First-principles data

At the r2SCAN+D3(BJ) level, Ra$_{2}$AsPH$_{2}$ (Pm) (remark: doubtful: it includes the strain energy of another functional's geometry) shows an energy of mixing from RaAsH and RaPH in the R3m structure of 2.364 meV/atom.